First-principles data

crystal; symmetry; system; method; remark; result; experiment
ordered W0.5Mo0.5Ge0.5Si1.5; P4mm; (001) biaxial strain, ε∥ = +2%; LDA; -; mean density of states in a window of roughly ±0.4 eV centred on EF 0.154 states/eV per atom; -
Bi2Te3-type In2Te3; -; nanosheet, layer number N = 1; LDA; -; mean density of states in a window of roughly ±0.2 eV centred on EF 0.430 states/eV per atom; -
In3Ga5As8; Amm2; neutral In-on-As antisite (site 1 of 5), 32-atom cell, from the pure elements; WC; doubtful: it includes the strain energy of another functional's geometry; formation enthalpy 2.3 eV; -
(110)-oriented ordered SrSe0.5S0.5 surface; P4/mmm; film 6.2 angstroms in thickness; LDA; -; CBM depth below vacuum 1.7 eV; -
ordered PbSe0.5Te0.5; P4mm; -; r2SCAN; -; "length of lattice vector a 4.502 Å; length of lattice vector c 6.455 Å"; -
(0001)-oriented Fe2O3 surface; R-3c; film 8.9 angstroms in thickness; PBEsol; doubtful: it includes the strain energy of another functional's geometry; surface energy per unit area 1.3 J/m^2; Fe2O3 (haematite, R-3c): mean surface energy 1.357 J/m² (surface free energy in vacuo)
Ta3Se5S; -; sheet; PBE; doubtful; mean density of states in a window of roughly ±0.4 eV centred on EF 0.637 states/eV per atom; -
Pb5S3Se2; R-3m; -; r2SCAN; -; calculated minimum vertical band gap 0.541 eV; -
Al2AsP; P-4m2; neutral P vacancy, 64-atom cell; LDA; -; "average outward displacement of the defect's nearest neighbors -0.188 Å; greatest distance moved by any host atom 0.206 Å"; -
PbNiI4; C2/m; nanosheet, layer number N = 1; rev-vdW-DF2; -; CBM depth below vacuum 5.3 eV; -
PdNiGe2; Pmc21; -; PBEsol; -; atomic volume 14 Å³ per atom; -
WSeTe; Pnnm; Sb substituting for Te, 1 in 8; rev-vdW-DF2; -; "length of lattice vector a 5.900 Å; length of lattice vector b 13.74 Å; length of lattice vector c 3.401 Å; avg. dopant–NN distance (3 neighbors) 2.782 Å; per-atom volume change ΔV/V0 -0.501 %"; -